Simulation summary

With r2SCAN, we obtain for mückeite (BiCuNiS₃) a phonon cut-off frequency ν_max of 355 1/cm, an arithmetic mean of the phonon frequencies of 202 1/cm, a Debye temperature Θ_D based on the mean phonon frequency ⟨ω⟩ of 387 K, a largest phonon band gap of 20 1/cm, a phonon zero-point energy E_ZP of 37.5 meV/atom and a constant-volume specific heat (Cv, 298 K) of 0.318 J/g·K.

With r2SCAN, we obtain for orthorhombic YOF (#62) a phonon cut-off frequency ν_max of 635 1/cm, an ω_LO,max at Γ of 635 1/cm, an arithmetic mean of the phonon frequencies of 299 1/cm, a Debye temperature Θ_D based on the mean phonon frequency ⟨ω⟩ of 573 K, a largest phonon band gap of 0 1/cm and a phonon zero-point energy E_ZP of 55.6 meV/atom.

Calculations on YIn3S6 (P21/m) with r2SCAN yield a phonon cut-off frequency ν_max of 346 1/cm, an ω_LO,max at Γ of 345 1/cm, an arithmetic mean of the phonon frequencies of 188 1/cm, a Debye temperature Θ_D based on the mean phonon frequency ⟨ω⟩ of 361 K, a largest phonon band gap of 6 1/cm and a phonon zero-point energy E_ZP of 35.0 meV/atom.

With r2SCAN, we obtain for triclinic NH₄ZnBP₂O₈ (#2) a phonon cut-off frequency ν_max of 3434 1/cm, an ω_LO,max at Γ of 3434 1/cm, an arithmetic mean of the phonon frequencies of 840 1/cm, a Debye temperature Θ_D based on the mean phonon frequency ⟨ω⟩ of 1611 K, a largest phonon band gap of 1412 1/cm and a phonon zero-point energy E_ZP of 156.2 meV/atom.

With r2SCAN, we obtain for monoclinic Ba₂CuPO (#11) a phonon cut-off frequency ν_max of 419 1/cm, an ω_LO,max at Γ of 419 1/cm, an arithmetic mean of the phonon frequencies of 158 1/cm, a Debye temperature Θ_D based on the mean phonon frequency ⟨ω⟩ of 304 K, a largest phonon band gap of 24 1/cm and a phonon zero-point energy E_ZP of 29.5 meV/atom.

Calculations on Mg2HfO4 (C2/m) with r2SCAN yield a phonon cut-off frequency ν_max of 766 1/cm, an ω_LO,max at Γ of 743 1/cm, an arithmetic mean of the phonon frequencies of 382 1/cm, a Debye temperature Θ_D based on the mean phonon frequency ⟨ω⟩ of 733 K, a largest phonon band gap of 0 1/cm and a phonon zero-point energy E_ZP of 71.1 meV/atom.

With r2SCAN, we obtain for La4AuO7 (C2/m) (remark: has imaginary modes; may be too low, without LO-TO splitting) a phonon cut-off frequency ν_max of 593 1/cm.

With r2SCAN+rVV10, we obtain for cubic Rb₂S a phonon cut-off frequency ν_max of 212 1/cm, an ω_LO,max at Γ of 212 1/cm, an arithmetic mean of the phonon frequencies of 100 1/cm, a Debye temperature Θ_D based on the mean phonon frequency ⟨ω⟩ of 192 K, a largest phonon band gap of 45 1/cm and a phonon zero-point energy E_ZP of 18.6 meV/atom.

Calculations on rhombohedral strontium ruthenium oxide (SrRu₂O₈) (#148) with r2SCAN (remark: may be too low, without LO-TO splitting) yield a phonon cut-off frequency ν_max of 932 1/cm.

With r2SCAN, we obtain for cubic cesium potassium copper fluoride (Cs₂KCuF₆) (#225) a phonon cut-off frequency ν_max of 506 1/cm, an ω_LO,max at Γ of 502 1/cm, an arithmetic mean of the phonon frequencies of 209 1/cm, a Debye temperature Θ_D based on the mean phonon frequency ⟨ω⟩ of 402 K, a largest phonon band gap of 83 1/cm and a phonon zero-point energy E_ZP of 38.9 meV/atom.

Calculations on triclinic K₄GeO₄ (#2) with r2SCAN yield a phonon cut-off frequency ν_max of 733 1/cm, an ω_LO,max at Γ of 733 1/cm, an arithmetic mean of the phonon frequencies of 259 1/cm, a Debye temperature Θ_D based on the mean phonon frequency ⟨ω⟩ of 496 K, a largest phonon band gap of 230 1/cm and a phonon zero-point energy E_ZP of 48.1 meV/atom.

With r2SCAN, we obtain for AgAsO4 (C2/c) a phonon cut-off frequency ν_max of 866 1/cm, an ω_LO,max at Γ of 866 1/cm, an arithmetic mean of the phonon frequencies of 395 1/cm, a Debye temperature Θ_D based on the mean phonon frequency ⟨ω⟩ of 757 K, a largest phonon band gap of 145 1/cm and a phonon zero-point energy E_ZP of 73.4 meV/atom.